DFT results

Within r2SCAN+rVV10//rev-vdW-DF2, surface-bound HCN on aluminum-terminated NiAl(100) (remark: the same calculation in rev-vdW-DF2 missed its lab check on binding energies) is found to have a harmonic Gibbs free energy of adsorption at 10 Pa and 200 °C of -1.30 eV, a harmonic Gibbs free energy of adsorption at 10 Pa and 300 °C of -1.04 eV and a harmonic Gibbs free energy of adsorption at 10 Pa and 400 °C of -0.78 eV.

CH3CHCHC(CH3)O adsorbed on Al/Ru-terminated RuAl(110) was studied in RPBE//rev-vdW-DF2 (remark: the same calculation in rev-vdW-DF2 missed its lab check on binding energies), where its harmonic Gibbs free energy of adsorption at 10 Pa and 200 °C equals 0.64 eV, its harmonic Gibbs free energy of adsorption at 10 Pa and 300 °C equals 0.94 eV and its harmonic Gibbs free energy of adsorption at 10 Pa and 400 °C equals 1.25 eV.